SCAN+rVV10 predicts that tetragonal Fe$_{4}$NiPt$_{3}$ [P4/mmm] has a density of states within about 0.4 eV of the Fermi level of 0.670 states/eV per atom, a spin polarisation near the Fermi level of -57.98 % and a largest spin moment on one atom of 3.244 μB.

PBEsol predicts that the Ir$_{Co}$ defect (8-fold site) in orthorhombic Al$_{8}$Co$_{3}$Cu$_{2}$ [Cmmm] (1/6 substitution) has a density of states within about 0.4 eV of the Fermi level of 0.367 states/eV per atom.

PBEsol predicts that the v$_{Sr}$ (q = 0) defect (12-fold site) in tetragonal P$_{2}$Pd$_{5}$Sr$_{2}$ [P4/mmm] (36-site supercell) has a density of states within about 0.4 eV of the Fermi level of 0.465 states/eV per atom.

PBEsol predicts that the Ba$_{i}$ (q = 0) defect in cubic Ba$_{2}$O$_{6}$RuSc [Fm$\bar{3}$m] (30-site supercell) (remark: not the ground state; doubtful: the moment doesn't fit the electron count, so bands are partly filled on this k-mesh) has a density of states within about 0.4 eV of the Fermi level of 0.308 states/eV per atom, a spin polarisation near the Fermi level of -6.89 %, a net spin moment of the cell of 6.747 μB and a largest spin moment on one atom of 1.373 μB.

PBEsol predicts that Ag2Al5 [I4/mmm] has a density of states within about 0.4 eV of the Fermi level of 0.363 states/eV per atom.

HSEsol predicts that monoclinic Ag$_{2}$Au$_{2}$Ga [C2/c] has a density of states within about 0.4 eV of the Fermi level of 0.255 states/eV per atom.

r2SCAN+SOC predicts that the Sb$_{Y}$ (q = 0) defect in tetragonal CSb$_{2}$Sc$_{2}$Y$_{2}$ [I4/mmm] (35-site supercell) has a density of states within about 0.4 eV of the Fermi level of 0.659 states/eV per atom.

HSE06 gives tetragonal AlFeO$_{6}$Sr$_{2}$ [P4/mmm] a density of states within about 0.4 eV of the Fermi level of 0.149 states/eV per atom, a spin polarisation near the Fermi level of -50.48 % and a largest spin moment on one atom of 3.155 μB.

PBEsol predicts that the v$_{Zr}$ (q = 0) defect in monoclinic ordered Hf$_{1.5}$Zr$_{0.5}$N [C2/m] (36-site supercell) has a density of states within about 0.4 eV of the Fermi level of 0.679 states/eV per atom.

r2SCAN gives the v$_{Mg}$ (q = 0) defect (next to 3 Ag, 1 Mg and 12 Zn) in trigonal AgMg$_{3}$Zn$_{8}$ [P3m1] (36-site supercell) a density of states within about 0.4 eV of the Fermi level of 0.240 states/eV per atom.

LDA predicts that the Co$_{Ti}$ defect in monoclinic Au$_{4}$Ti [C2/m] (1/6 substitution) has a density of states within about 0.4 eV of the Fermi level of 0.611 states/eV per atom, a spin polarisation near the Fermi level of -19.67 %, a net spin moment of the cell of 2.496 μB and a largest spin moment on one atom of 1.862 μB.

PBEsol gives tetragonal CuPdSn [I4/mmm] a density of states within about 0.4 eV of the Fermi level of 0.349 states/eV per atom.

MS-B86bl gives Zr2TaMoC4 [P1] a density of states within about 0.4 eV of the Fermi level of 0.359 states/eV per atom.

v2-sregTM gives the In$_{Ti}$ defect (site 1 of 2) in monoclinic NbS$_{8}$SnTi$_{2}$ [C2] (1/8 substitution) a density of states within about 0.4 eV of the Fermi level of 0.274 states/eV per atom.

HSE06 predicts that vanadium replacing titanium in cubic Co$_{6}$NbTi [Fm$\bar{3}$m] (1/4 substitution) has a density of states within about 0.4 eV of the Fermi level of 0.289 states/eV per atom.

HSE06 predicts that the v$_{C}$ (q = 0) defect (site 4 of 4) in trigonal Al$_{2}$C$_{4}$Ti$_{3}$W$_{3}$ [P3m1] (48-site supercell) has a density of states within about 0.4 eV of the Fermi level of 0.385 states/eV per atom.